{"compound": "Ga2Al2TeSeS2", "space_group": "Cm", "method": "HSE06+D3(BJ)", "remark": "doubtful: it includes the strain energy of another functional's geometry", "ΔE_mix vs. Cm Ga4TeSeS2 and Cm Al4TeSeS2 [meV per atom]": -10.19}